First-principles data

Formula, Symmetry, Case, Theory, EA [eV]
chalcopyrite AgAlS2, I-42d, "(101) surface, ending in Ag over S, from the bulk band edges", hybrid DFT (HSE06), 3.41
CsMgCl3·6H2O, C2/c, "(001) surface, ending in half a plane of CsCl2 over H, from the bulk band edges", hybrid DFT (HSE06), 1.14